[r2SCAN] Mg2AlVO6 in R3: hole polaron mass = 5.5 m_e
[r2SCAN+rVV10 and r2SCAN] MgIn2SnAs4 in I-42m: hole polaron mass = 0.52 m_e
[r2SCAN] ordered Cd0.5Zn0.5S in Pna21: hole polaron mass = 1.5 m_e
[r2SCAN] SrYCuS3 in Cmcm: hole polaron mass = 1.5 m_e
[r2SCAN+rVV10 and r2SCAN] AgAlTeSe in I212121: hole polaron mass = 0.85 m_e
[r2SCAN+rVV10 and r2SCAN] AgCd2InS4 in I-42m: hole polaron mass = 0.84 m_e
[r2SCAN+rVV10 and r2SCAN] BaZnOTe in P63mc: hole polaron mass = 1.1 m_e
[r2SCAN] La2MgSnO6 in P21/c: hole polaron mass = 4.0 m_e
[r2SCAN+rVV10 and r2SCAN] CaIn2As2 in P63/mmc: hole polaron mass = 0.12 m_e
[r2SCAN+rVV10 and r2SCAN] MgIn2Te2Se2 in C2: hole polaron mass = 0.50 m_e
[r2SCAN] ErBi2O4Br in P4/mmm: hole polaron mass = 1.8 m_e
[r2SCAN] ordered CuIn0.5Ga0.5S2 in I-4: hole polaron mass = 1.1 m_e